Mg2Ga2Se5 (#164), at a temperature of 600 K / r2SCAN+rVV10 / frequency below which phonons contribute 50% of κL in 100 nm grains 62 1/cm / frequency below which phonons contribute 90% of κL in 100 nm grains 108 1/cm
HoP5 (P21/m), at 300 K / r2SCAN / frequency below which phonons contribute 50% of κL in 100 nm grains 72 1/cm / frequency below which phonons contribute 90% of κL in 100 nm grains 175 1/cm
half-Heusler TiIrSb (F-43m), at 600 K / r2SCAN / frequency below which phonons contribute 50% of κL in 100 nm grains 82 1/cm / frequency below which phonons contribute 90% of κL in 100 nm grains 169 1/cm
KNaSi2O5 (#14), at a temperature of 600 K / r2SCAN / frequency below which phonons contribute 50% of κL in 100 nm grains 109 1/cm / frequency below which phonons contribute 90% of κL in 100 nm grains 687 1/cm
RuAsP (#31), at a temperature of 300 K / r2SCAN / frequency below which phonons contribute 50% of κL in 100 nm grains 134 1/cm / frequency below which phonons contribute 90% of κL in 100 nm grains 232 1/cm
Li5NBr2 (#71), at a temperature of 300 K / r2SCAN / frequency below which phonons contribute 50% of κL in 100 nm grains 56 1/cm / frequency below which phonons contribute 90% of κL in 100 nm grains 359 1/cm
Sr5As2P6 (#12), at a temperature of 300 K / r2SCAN+rVV10 / frequency below which phonons contribute 50% of κL in 100 nm grains 57 1/cm / frequency below which phonons contribute 90% of κL in 100 nm grains 126 1/cm
Li4Sr3Si2N6 (C2/m), at 300 K / r2SCAN / frequency below which phonons contribute 50% of κL in 100 nm grains 92 1/cm / frequency below which phonons contribute 90% of κL in 100 nm grains 415 1/cm
GeAsS (#52), at a temperature of 600 K / r2SCAN+rVV10 / frequency below which phonons contribute 50% of κL in 100 nm grains 46 1/cm / frequency below which phonons contribute 90% of κL in 100 nm grains 105 1/cm
BaSrSn (Pnma), at 300 K / r2SCAN / frequency below which phonons contribute 50% of κL in 100 nm grains 37 1/cm / frequency below which phonons contribute 90% of κL in 100 nm grains 83 1/cm
Ba3Mn2O8 (R-3m), at 300 K / r2SCAN+U / frequency below which phonons contribute 50% of κL in 100 nm grains 69 1/cm / frequency below which phonons contribute 90% of κL in 100 nm grains 340 1/cm
alpha-PbO2-type MnF2, at a temperature of 300 K / r2SCAN+U / frequency below which phonons contribute 50% of κL in 100 nm grains 77 1/cm / frequency below which phonons contribute 90% of κL in 100 nm grains 235 1/cm
MgSb2F12 (#2), at a temperature of 300 K / r2SCAN+rVV10 / frequency below which phonons contribute 50% of κL in 100 nm grains 52 1/cm / frequency below which phonons contribute 90% of κL in 100 nm grains 244 1/cm
CrSiF6 (#2), at a temperature of 300 K / r2SCAN+U / frequency below which phonons contribute 50% of κL in 100 nm grains 73 1/cm / frequency below which phonons contribute 90% of κL in 100 nm grains 419 1/cm
InNbO4 (#12), at a temperature of 600 K / r2SCAN / frequency below which phonons contribute 50% of κL in 100 nm grains 87 1/cm / frequency below which phonons contribute 90% of κL in 100 nm grains 501 1/cm
Mn3(AsO4)2 (#14), at a temperature of 300 K / r2SCAN+U / frequency below which phonons contribute 50% of κL in 100 nm grains 77 1/cm / frequency below which phonons contribute 90% of κL in 100 nm grains 249 1/cm